{"compound": "La4Mg", "space_group": "#87", "method": "DFT (r2SCAN)", "interband ε2 (0.5 eV)": 110, "interband ε2 (0.75 eV)": 82, "interband ε2 (1 eV)": 55, "interband ε2 (1.25 eV)": 43, "interband ε2 (1.5 eV)": 34, "interband ε2 (2 eV)": 19}
{"compound": "Pt12ZnGa3", "space_group": "#123", "method": "DFT (r2SCAN)", "interband ε2 (3 eV)": 15, "interband ε2 (5 eV)": 6.1}
{"compound": "SrAl3Si", "space_group": "#107", "method": "DFT (r2SCAN)", "interband ε2 (3 eV)": 22, "interband ε2 (5 eV)": 5.0}
{"compound": "NbNiPt5", "space_group": "#123", "method": "DFT (r2SCAN)", "interband ε2 (0.5 eV)": 39, "interband ε2 (0.75 eV)": 29, "interband ε2 (1 eV)": 34, "interband ε2 (1.25 eV)": 36, "interband ε2 (1.5 eV)": 28, "interband ε2 (2 eV)": 30}
{"compound": "Zr5Ru", "space_group": "C2/m", "method": "DFT (r2SCAN)", "interband ε2 (0.5 eV)": 81, "interband ε2 (0.75 eV)": 53, "interband ε2 (1 eV)": 39, "interband ε2 (1.25 eV)": 28, "interband ε2 (1.5 eV)": 27, "interband ε2 (2 eV)": 23}
{"compound": "CaAuIn4", "space_group": "Pmma", "method": "DFT (r2SCAN)", "interband ε2 (3 eV)": 10, "interband ε2 (5 eV)": 3.0}
{"compound": "BaPtBi", "space_group": "#187", "method": "r2SCAN+rVV10", "interband ε2 (0.5 eV)": 4.4, "interband ε2 (0.75 eV)": 3.3, "interband ε2 (1 eV)": 4.7, "interband ε2 (1.25 eV)": 15, "interband ε2 (1.5 eV)": 23, "interband ε2 (2 eV)": 7.9}
{"compound": "Zr2TaZn", "space_group": "#123", "method": "DFT (r2SCAN)", "interband ε2 (0.5 eV)": 72, "interband ε2 (0.75 eV)": 47, "interband ε2 (1 eV)": 28, "interband ε2 (1.25 eV)": 20, "interband ε2 (1.5 eV)": 16, "interband ε2 (2 eV)": 16}